Computed values

Crystal	Space group	Theory	Result
RbAgSnTe3	P21/m	r²SCAN+rVV10	Drude plasma energy ħΩ_p 0.55 eV; square root of the mean-square Fermi velocity 2.62 ×10⁵ m/s; resistivity–mean free path product (ρλ) 491 ×10⁻¹⁶ Ω m²; lowest plasma frequency ω_p 0.20 eV; largest intraband plasma frequency 0.82 eV; product of resistivity and electron mean free path along the most favourable axis 228 ×10⁻¹⁶ Ω m²
hexagonal La3Rh2In3Ge	P-62m, hexagonal	r2SCAN meta-GGA	unscreened free-electron (Drude) plasma energy 2.80 eV; minimum principal-axis bare plasma energy ħω_p,min 2.63 eV; lowest plasmon energy 12.15 eV; total solar absorptance of an opaque surface 44 %; T_lum (film thickness 10 nm) 20 %; width of the energy range where the principal components of Re ε differ in sign 0.00 eV
triclinic Sc13Ga2	P-1, triclinic	r2SCAN meta-GGA	scandium 3d occupation number per atom 1.8; scandium 3d band centre (filled states only, Fermi level at zero) -0.89 eV; gallium 4s occupation number per atom 1.3; gallium 4s band centre (filled states only, Fermi level at zero) -6.45 eV; gallium 4p occupation number per atom 2.9; gallium 4p band centre (filled states only, Fermi level at zero) -1.99 eV
monoclinic PbCd2MnO6	P21/c, monoclinic	r²SCAN+U	average atomic basin volume of lead from Bader analysis 13.3 Å3; average atomic basin volume of cadmium from Bader analysis 13.7 Å3; average atomic basin volume of manganese from Bader analysis 6.8 Å3; average atomic basin volume of oxygen from Bader analysis 11.7 Å3